Those unreacted N-H bonds that were held in place (6 per cell) around the step N-H* + SiMe3(NMe2) → N-SiMe3* + HNMe2 on a-Si₃N₄ with NH₂ and NH surface densities of 4.3 and 4.3 nm⁻² (slab model with a cell area of 1.2 nm²) was studied in finite-field PBEsol (remark: not checked against measurements; one small patch, and a learned potential made the glass; each bond is taken as a local mode), where its summed IR stretch intensity (before the step, E ⊥ surface) equals 95 km/mol.

Within finite-field PBEsol, those unreacted O-H bonds that were held in place (3 per cell) around the step O-H* + SiCl4 → O-SiCl3* + HCl on hydroxylated monoclinic HfO₂(1̄11) with terminal and bridging OH densities of 2.3 and 2.3 nm⁻² respectively (slab model with a cell area of 1.3 nm²) (remark: not checked against measurements; each bond is taken as a local mode) is found to have a summed IR stretch intensity (before the step, E ⊥ surface) of 62 km/mol.

Within finite-field PBEsol, those unreacted Si-H bonds that were held in place (5 per cell) around the step Si-H* + Hf(NEt2)4 → Si-Hf(NEt2)3* + HNEt2 on Si(100)-(2×1), with one H on each dimer atom (1.2 nm² cell) (remark: not checked against measurements; each bond is taken as a local mode) is found to have a summed IR stretch intensity (before the step, E ⊥ surface) of 68 km/mol.

Within finite-field PBEsol, those unreacted Si-H bonds that were held in place (14 per cell) around the step Cl* + H* → HCl(g) (with both atoms from the first of two neighbouring top atoms that aren't dimerised (SiH-Cl and SiH-H); each site atom also has an outer H) on otherwise H-covered Ge(001)-2×1, with its top layer of Si (2.6 nm² cell) (remark: not checked against measurements; each bond is taken as a local mode) is found to have a summed IR stretch intensity (before the step, E ⊥ surface) of 195 km/mol.